N substituting for one Si atom at a depth of 2.6 Å in Si-terminated RhSi(011) (MnP structure) (unit cell with b < a < c, N leaves the site during geometry optimization) was studied in rev-vdW-DF2 (remark: a whole plane shifted sideways, so it may depend on the slab's size), where its height of N above the clean surface's top atoms equals -2.40 Å, its displacement of N from the lattice site equals 0.88 Å, its distance from N to the nearest Rh equals 1.96 Å, its Bader charge of N equals -0.73 e and its largest displacement of a host atom equals 1.06 Å.
Within rev-vdW-DF2, nitrogen replacing one ruthenium atom in the topmost atomic plane of the aluminum/ruthenium-terminated (110) surface of RuAl (N displaced from the lattice site after relaxation) is found to have a height of N above the clean surface's top atoms of 0.17 Å, a displacement of N from the lattice site of 2.22 Å, a distance from N to the nearest Al of 1.81 Å, a distance from N to the nearest Ru of 2.01 Å, a Bader charge of N of -1.67 e and a largest displacement of a host atom of 0.35 Å.